Heusler Ru2MnGa in No. 225 was studied in r²SCANh, where its spin moment of Mn equals 3.39 μB.